DFT results

The point defect Ge_P⁰ in Fr2GeP2 in Ibam (30-atom cell) was studied in r²SCAN+D3(BJ)-ATM, where its net magnetic moment of the simulation cell (spin only) equals 1 μ_B and its highest spin magnetic moment among all atomic sites equals 0.291 μ_B.
Within r²SCAN+rVV10, Cl substituting for S (site 3 of 3) in Cu2ZnSnS4 in Pmn21 (1 in 16) is found to have a net magnetic moment of the simulation cell (spin only) of 1 μ_B and a highest spin magnetic moment among all atomic sites of 0.165 μ_B.
The point defect V_Rb⁰ (5-fold site) in RbSO2H in C2/m (40-atom cell) was studied in PBEsol+SOC, where its net magnetic moment of the simulation cell (spin only) equals 0.978 μ_B, its highest spin magnetic moment among all atomic sites equals 0.412 μ_B and its maximum absolute site-resolved orbital moment m_orb equals 0.000 μ_B.
The point defect Bi_Mn in MnSe in P4/nmm (1 in 16) was studied in HSEsol, where its net magnetic moment of the simulation cell (spin only) equals 4 μ_B and its highest spin magnetic moment among all atomic sites equals 4.332 μ_B.
Within HISS, Lu substituting for Tb in Ba3Tb2O5Cl2 in I4/mmm (1 in 4) is found to have a net magnetic moment of the simulation cell (spin only) of 18 μ_B and a highest spin magnetic moment among all atomic sites of 5.853 μ_B.
Within GGA-PBEsol, Pd substituting for Al (4-fold site) in Ca2Al2O5 in Ima2 (1 in 8) is found to have a net magnetic moment of the simulation cell (spin only) of 1 μ_B and a highest spin magnetic moment among all atomic sites of 0.421 μ_B.
Within DFT-LDA, the point defect Pb_Y in 3R-YCuO2 (1 in 7) is found to have a net magnetic moment of the simulation cell (spin only) of 0.987 μ_B and a highest spin magnetic moment among all atomic sites of 0.096 μ_B.
Within MS-B86bl, the point defect V_Zr⁰ (site 2 of 2) in Hf3Zr2SSe9 in P3m1 (45-atom cell) (remark: doubtful: the moment doesn't fit the electron count, so bands are partly filled on this k-mesh) is found to have a net magnetic moment of the simulation cell (spin only) of 2.9 μ_B and a highest spin magnetic moment among all atomic sites of 0.312 μ_B.
Mo substituting for Si in BaSiP2O8 in C2/m (1 in 4) was studied in MVS, where its net magnetic moment of the simulation cell (spin only) equals 2.014 μ_B and its highest spin magnetic moment among all atomic sites equals 1.727 μ_B.
The point defect Ti_V in Mg3V2O8 in R-3m (1 in 4) was studied in r²SCAN, where its net magnetic moment of the simulation cell (spin only) equals 1 μ_B and its highest spin magnetic moment among all atomic sites equals 0.206 μ_B.
The point defect Au_Mn in tetragonal KMnF3 in I4/mcm (1 in 8) was studied in GGA-PBEsol, where its net magnetic moment of the simulation cell (spin only) equals 4 μ_B and its highest spin magnetic moment among all atomic sites equals 4.266 μ_B.
A neutral O interstitial in LaFe2 in Fd-3m (24-atom cell) was studied in HSEsol (remark: doubtful), where its net magnetic moment of the simulation cell (spin only) equals 35.38 μ_B.